Simulation summary

Q: What does SCAN give for an atomically thin sheet of ordered MoS1.5Se0.5 (+2% in-plane biaxial strain) (remark: doubtful)?
A: The E_vac − E_CBM is 4.82 eV.

Task: estimate the DFT (PBEsol) result for an atomically thin sheet of ordered WSe0.5Te1.5 (remark: doubtful).
Answer: E_vac − E_CBM 4.46 eV